| formula | symmetry | case | functional | remark | energy of substitution [eV] |
|---|---|---|---|---|---|
| Na3WN3 | Cc | Ca substituting for Na (site 4 of 6), 1 in 12 | PET-MAD-S 1.6 (machine-learned potential) | - | -1.72 |
| CuCo | #194 | substitutional Pd on the Cu site, 1 in every 18 substituted | PBEsol | - | -0.06 |
| MgCdZnO3 | Imm2 | Sb substituting for Cd, 1 in 5 | PBEsol | doubtful: it includes the strain energy of another functional's geometry | 1.10 |
| ordered Sn<sub>0.5</sub>Ge<sub>2.5</sub>N<sub>4</sub> | #166 | substitutional O on the N site (next to 4 Ge), 1 in every 16 substituted | PBE+rVV10L | doubtful: it includes the strain energy of another functional's geometry | -1.74 |
| W<sub>3</sub>TaSe<sub>4</sub>Te<sub>4</sub> | #156 | substitutional Br on the Te site (site 2 of 4), 1 in every 12 substituted | r2SCAN | doubtful: it includes the strain energy of another functional's geometry | 0.77 |
| nantokite (CuCl) | - | substitutional Se on the Cl site, 1 in every 16 substituted | r2SCAN | - | 0.68 |
| Zr3TiSi4 | Pm | In substituting for Si (site 2 of 4), 1 in 16 | r2SCAN | - | 1.81 |
| ordered Sn<sub>0.2</sub>Si<sub>0.8</sub>C | #156 | substitutional B on the Si site (site 3 of 4), 1 in every 12 substituted | MACE-MPA-0 (machine-learned potential) | - | 1.82 |
| MoNbS2Se2 | P-6m2 | Cl substituting for Se, 1 in 8 | PBE | doubtful: it includes the strain energy of another functional's geometry | -1.10 |
| TaSi<sub>2</sub> | #153 | substitutional Al on the Si site, 1 in every 18 substituted | PBEsol | - | 0.31 |
| PdS2 | Pbca | Rh substituting for Pd, 1 in 8 | LDA | doubtful: it includes the strain energy of another functional's geometry | -0.95 |
| YAgO2 | P63/mmc | N substituting for O, 1 in 16 | PBEsol | - | 5.00 |
| ordered W<sub>0.5</sub>Mo<sub>0.5</sub>S<sub>0.5</sub>Te<sub>1.5</sub> | #156 | substitutional Br on the S site, 1 in every 4 substituted | PET-OMat-S (machine-learned potential) | doubtful: it includes the strain energy of another functional's geometry | 0.76 |
| NbSi<sub>2</sub>C<sub>3</sub> | #156 | substitutional B on the C site (next to 1 Nb and 3 Si), 1 in every 12 substituted | RPBE | doubtful: it includes the strain energy of another functional's geometry | 0.91 |
| zinc-blende InAs | F-43m | P substituting for As, 1 in 16 | PBE | - | 0.03 |
| C | - | B substituting for C in a sheet, 1 in 54 | PET-OMAD-S+D3(BJ) (machine-learned potential) | - | 0.87 |
| 4H-SnS2 | P63mc | Se substituting for S (site 1 of 2), 1 in 16 | SevenNet-0+D3(BJ) (machine-learned potential) | - | 0.21 |
| Hg2SSe | P3m1 | Ga substituting for Hg (site 3 of 6), 1 in 18 | MACE-MPA-0 (machine-learned potential) | - | -0.91 |
| MnMg<sub>6</sub>LiO<sub>8</sub> | #123 | substitutional Cl on the O site (next to 6 Mg), 1 in every 16 substituted | r2SCAN | doubtful: it includes the strain energy of another functional's geometry | 4.63 |
| ordered PtPdGe<sub>0.5</sub>Si<sub>0.5</sub> | #8 | substitutional Zn on the Si site (next to 4 Pd and 4 Pt), 1 in every 6 substituted | PBEsol | - | 1.25 |
| tetragonal rutile VO<sub>2</sub> | - | substitutional N on the O site, 1 in every 16 substituted | PBE | doubtful: it includes the strain energy of another functional's geometry | 2.97 |
| Sb4SeS5 | P21/m | As substituting for Se, 1 in 4 | r2SCAN | doubtful: it includes the strain energy of another functional's geometry | 1.57 |
| BaCd2P2 | P-3m1 | S substituting for P, 1 in 12 | PBEsol | - | -0.41 |
| Hg<sub>3</sub>S<sub>2</sub>Te | #5 | substitutional Br on the S site, 1 in every 8 substituted | PET-OMAD-S+D3(BJ) (machine-learned potential) | - | -0.17 |